Computed values

r2SCAN+rVV10 gives iron antimonate (FeSbO4) [Cmmm, orthorhombic] a net moment of 0.83 μB per atom.